Task: estimate the harmonic transition-state theory on rev-vdW-DF2 result for CH$_{2}$C(O)CHC(CH$_{2}$)O* → CH$_{2}$C(O)CHC(CH)O* + H* on Ru(10$\bar{1}$1) (remark: this method missed its lab check on barriers).
Answer: lg(k$_{fwd}$/s⁻¹) at 200 °C 5.8, lg(k$_{fwd}$/s⁻¹) at 300 °C 7.1, lg(k$_{fwd}$/s⁻¹) at 400 °C 8.1 and lg(k$_{rev}$/s⁻¹) at 300 °C, site-normalised, unit coverages 6.7

Task: estimate the harmonic transition-state theory on RPBE//rev-vdW-DF2 result for the reaction CH$_{2}$C(O)CHC(CH$_{2}$)O* + O* → CH$_{2}$C(O)CHC(CH)O* + OH* on the Mo(321) surface.
Answer: log10 of the forward rate constant in s⁻¹ at 200 °C, per site at unit coverages -0.1, log10 of the forward rate constant in s⁻¹ at 300 °C, per site at unit coverages 2.2, log10 of the forward rate constant in s⁻¹ at 400 °C, per site at unit coverages 3.8 and lg(k$_{rev}$/s⁻¹) at 300 °C, site-normalised, unit coverages 2.7

Task: estimate the harmonic transition-state theory on rev-vdW-DF2 result for the step with initial state cyclo[C(C)CCHCHCH]* and final state CCHCHCHCC* on Ir (111) (remark: this method missed its lab check on barriers).
Answer: lg(k$_{fwd}$/s⁻¹) at 200 °C 4.1, lg(k$_{fwd}$/s⁻¹) at 300 °C 5.8, lg(k$_{fwd}$/s⁻¹) at 400 °C 7.0 and log10(k_−1/s⁻¹), reverse step, T = 300 °C 2.8

Q: What does harmonic transition-state theory on RPBE//rev-vdW-DF2 give for the reaction HCOOH* → HCOO* + H* on Rh(211)?
A: The lg(k$_{fwd}$/s⁻¹) at 200 °C is 8.4, the lg(k$_{fwd}$/s⁻¹) at 300 °C is 9.1, the lg(k$_{fwd}$/s⁻¹) at 400 °C is 9.7, the lg(k$_{rev}$/s⁻¹) at 300 °C, site-normalised, unit coverages is 2.2 and the log10 γ at 300 °C, γ = reaction probability per gas-surface collision is -4.0.